First-principles data

At the r2SCAN ΔSCF on r2SCAN+rVV10 geometries level, an N atom (in C8H25N4Sn; bonded to H, 2 C and Sn) of reacted Sn(NMe2)4 (turned into C8H25N4Sn (with H from the slab, on O)) on amorphous SiO₂ with a surface OH density of 4.1 nm⁻² (surface coverage 0.69 nm⁻²) (remark: not checked against measurements; one small patch, and a learned potential made the glass; the surface is metastable, as it has a lower form; other products may be lower) shows a core-level N 1s binding-energy shift (relative to N bonded to 2 C and Sn in gaseous Sn(NMe2)4) of 2.45 eV, an initial-state part of the N 1s shift (relative to N bonded to 2 C and Sn in gaseous Sn(NMe2)4) of 2.67 eV and a final-state (screening) part of the N 1s shift (relative to N bonded to 2 C and Sn in gaseous Sn(NMe2)4) of -0.22 eV.
At the PBEsol ΔSCF on r2SCAN+rVV10 geometries level, an N atom (in C7H13N2Zr; bonded to 2 C and Zr; accepting an H bond from N) of the adsorbed product of the step N-Zr(C5H5)(NMe2)2* + NH3 → N-Zr(C5H5)(NH2)(NMe2)* + HNMe2 (earlier: ZrCp(NMe2)3 binds at N-H and loses NMe2 as HNMe2) on (0001) surface of β-Si₃N₄ with NH₂ and NH coverages of 6.0 and 6.0 nm⁻² (surface coverage 0.67 nm⁻²) (remark: not checked against measurements; the product may have lower forms) shows a core-level N 1s binding-energy shift (relative to N bonded to 2 C and Zr in gaseous ZrCp(NMe2)3) of -1.19 eV.